Calculated properties

BaSc2B2O7 (space group R32, No. 155) was studied in r2SCAN, where its volume per atom equals 17.7 Å³/atom.